DFT results

According to PBEsol, the Pd-In compound Pd$_{7}$In (I4/mmm, tetragonal) (uniaxial strain ε = +2% along [100]) has a volume of 15 Å³ per atom.
At the r²SCAN+SOC level, Al$_{6}$InSb$_{3}$As$_{4}$ (C2/m, monoclinic) shows a volume of 21 Å³ per atom.
According to PET-OMAD-S (machine-learned potential), the magnesium tin selenide MgSnSe$_{2}$ (R$\bar{3}$m, rhombohedral) has a volume of 23 Å³ per atom.
At the r²SCAN+D3(BJ)-ATM level, MoSiGe (P3$_{2}$12, trigonal) (+1.5% equibiaxial strain in (0001)) shows a volume of 14 Å³ per atom.
According to HSE06, the Zr-Cr-Ir-Pt compound Zr$_{6}$Cr$_{3}$IrPt$_{2}$ (Cmmm, orthorhombic) (remark: doubtful) has a volume of 18 Å³ per atom.
According to vdW-DF, hafnium molybdate (P$\bar{3}$m1, trigonal) (-1.2% equibiaxial strain in (0001)) (remark: doubtful: it relaxed to a cell whose proportions differ from the given one's by over 8%) has a volume of 16 Å³ per atom.
At the HSE06 level, the yttrium zirconium arsenide YZrAs (I4/mmm, tetragonal) shows a volume of 22 Å³ per atom.
At the r2SCAN level, the gallium aluminum antimonide GaAl$_{2}$Sb$_{3}$ (I$\bar{4}$m2, tetragonal) shows a volume of 29 Å³ per atom.
According to LDA, the Zr-Pt-Pd compound ZrPtPd$_{2}$ (P4/mmm, tetragonal) has a volume of 15 Å³ per atom.
According to PET-OMAD-S (machine-learned potential), the magnesium beryllium selenide MgBe$_{3}$Se$_{4}$ (P$\bar{4}$3m, cubic) has a volume of 19 Å³ per atom.
According to PBEsol, InGaAl2P4 (Pmm2) has a volume of 21 Å³ per atom.
According to BEEF-vdW, HfSe$_{2}$IBr (C2, monoclinic) has a volume of 33 Å³ per atom.